With r²SCAN, we obtain for Ti2ScBa3O9 (space group P-3m1) a mean density of states in a window of roughly ±0.4 eV centred on EF of 0.465 states/eV per atom and a largest single-site spin moment (m_max) of 0.102 μ_B. Calculations on the (11-20) face of BaLiP (space group P63/mmc) (11.2 Å slab) with vdW-DF3-opt2 (remark: doubtful: it includes the strain energy of another functional's geometry) yield a surface energy γ of 0.89 J m-2. Calculations on Ni5Pd (space group P-3m1) with SevenNet-l3i5 (machine-learned potential) yield a c44 of 64.30 GPa and a Hill-averaged Poisson ratio of 0.352. With r2SCAN+D3(BJ), we obtain for RhSb3Se3S5 (space group Cm) a volume of 23.1 A^3/atom. With PBEsol+DMFT, we obtain for a neutral S vacancy in thiospinel MnSc2S4 (cell size N_atoms = 28) (remark: not the ground state) a largest persistent d-electron local moment in the paramagnet of 4.769 μ_B and a max. instantaneous d moment of 4.794 μ_B. With HSE, we obtain for HfZr2N (space group R-3m) a calculated bandgap energy of 0.00 eV. Calculations on a substitutional S impurity at the O site in OsRuSrO6 (space group P312) (doped with 16.7% sulfur) with TASK (remark: doubtful) yield a total magnetic moment per cell of 0.000 μ_B and a largest single-site spin moment (m_max) of 1.799 μ_B. Calculations on the (10-10) face of NiPd5 (space group R32) (8.1 Å slab) with HSE yield a magnetic moment per atom of 0.48 Bohr magnetons per atom. Calculations on the (100) face of Pt4Mo (space group I4/m) (15.5 Å slab) with PET-OMat-S (machine-learned potential) yield a surface energy γ of 2.40 J m-2. With GGA-PBEsol, we obtain for a neutral V interstitial in Ag3Mn3VSe8 (space group R-3m) (30-atom cell) a mean density of states in a window of roughly ±0.4 eV centred on EF of 0.543 states/eV per atom, a spin polarization ratio near the Fermi energy of 40.98 %, a total magnetic moment per cell of 30.75 μ_B and a largest single-site spin moment (m_max) of 3.732 μ_B. With r2SCAN+D3(BJ)-ATM, we obtain for a freestanding sheet of NbSe2Cl2 (space group P-1) (number of layers: 2) a cleaving energy of 0.22 J m-2. With r²SCAN, we obtain for Rh3Mn2Mg (space group P4/mmm) a mean density of states in a window of roughly ±0.4 eV centred on EF of 0.798 states/eV per atom, a spin polarization ratio near the Fermi energy of 55.08 % and a largest single-site spin moment (m_max) of 3.784 μ_B. Calculations on the (0001) surface of Sc4HfAl2 (space group R-3m) (14.5 Å film) with LDA (VWN) (remark: doubtful: it includes the strain energy of another functional's geometry) yield a surface energy γ of 1.35 J m-2. Calculations on Al2Ag2S2TeSe (space group P1) with GGA-PBEsol yield a calculated bandgap energy of 1.29 eV. With r2SCAN+SOC, we obtain for the (110) face of B2 AgLa (8.0 Å slab) a mean density of states in a window of roughly ±0.2 eV centred on EF of 1.021 states/eV per atom. Calculations on W3Fe4Ga (space group Pmmm) with PET-OMat-S (machine-learned potential) yield a volume of 13.2 A^3/atom. Calculations on the (110) face of In2RhIr (space group Fm-3m) (9.1 Å slab) with r²SCAN yield an E_vac − EF of 4.78 eV. With LDA, we obtain for Ga2Zn2Mn3 (space group C2/m) a magnetic moment per atom of 1.22 Bohr magnetons per atom. Calculations on the (0001) face of Zr2HfAl4C6 (space group R-3m) (16.3 Å slab) with r²SCAN yield a mean density of states in a window of roughly ±0.2 eV centred on EF of 0.158 states/eV per atom. Calculations on the (010) face of Ga2MgGeO6 (space group C2/c) (10.4 Å slab) with LDA yield an ionization energy of 7.77 eV. With HSE12s, we obtain for NbTi5C2N4 (space group P3m1) a mean density of states in a window of roughly ±0.4 eV centred on EF of 0.265 states/eV per atom. With GGA-PBEsol, we obtain for a substitutional La impurity at the Sc site (14-fold site) in Sc3CAs (space group Cmcm) (doped with 5.56% lanthanum) a mean density of states in a window of roughly ±0.4 eV centred on EF of 0.771 states/eV per atom. With r²SCAN, we obtain for Hf substituting for V in Zn3V2O8 (space group Cmce) (1 in 4) (remark: doubtful) a substitution energy E_sub of 0.23 eV. With optB86b-vdW, we obtain for a substitutional Sb impurity at the vanadium site (site 1 of 3) in V5S8 (space group C2/m) (site fraction 1/10) a mean density of states in a window of roughly ±0.4 eV centred on EF of 0.621 states/eV per atom, a spin polarization ratio near the Fermi energy of 13.68 %, a total magnetic moment per cell of 2.122 μ_B and a largest single-site spin moment (m_max) of 1.621 μ_B. Calculations on V2Rh9Al (space group P4/mmm) with HSE yield a mean density of states in a window of roughly ±0.4 eV centred on EF of 0.494 states/eV per atom. Calculations on a (100) thin film of CoFeSrSi2 (thickness ~12 Å, Ca replacing the outermost Sr atoms) with GGA-PBEsol yield an average distance from each atom to its closest neighbor of 2.388 Å, a thickness t measured between outermost atomic centres of 10.07 Å and a distance from a substituted site to the nearest host atom in the film of 3.085 Å. With r2SCAN+D3(BJ)-ATM, we obtain for a substitutional Br impurity at the Te site in Cd7S3Se2Te2 (space group Imm2) (site fraction 1/4) (remark: doubtful: it includes the strain energy of another functional's geometry) a substitution energy E_sub of 0.26 eV. Calculations on a substitutional As impurity at the P site in Mo5B2P (space group Fmmm) (site fraction 1/4) with r²SCAN yield a substitution energy E_sub of 1.15 eV. Calculations on the (11-20) face of CuNiIrBa (space group R3m) (6.3 Å slab) with rMS-RPBEl yield a mean density of states in a window of roughly ±0.2 eV centred on EF of 1.198 states/eV per atom. Calculations on a substitutional Ti impurity at the Nb site in W3Nb (space group P42/mmc) (site fraction 1/8) with HSE12s yield a mean density of states in a window of roughly ±0.4 eV centred on EF of 0.556 states/eV per atom. With HSE, we obtain for the (010) face of Co3Fe2Mn (space group Cmmm) (12.0 Å slab) (remark: doubtful: it includes the strain energy of another functional's geometry) a surface energy γ of 1.75 J m-2. Calculations on GaZr2C (space group R-3m) with r2SCAN+SOC yield a calculated bandgap energy of 0.00 eV.